Simulation summary

tetragonal Al6Pt2Fe3Mn (I4mm, #107) by PET-OMat-S (machine-learned potential) → bulk modulus B0 169 GPa
trigonal HgCd5S2Se4 (P3, #143) by SevenNet-0 (machine-learned potential) → bulk modulus B0 46 GPa